Computed values

W3Ta2Si10 in C2/m, No. 12
functional: Meep, on r2SCAN
wire-grid extinction ratio (ER) at λ = 365 nm: 53.1 dB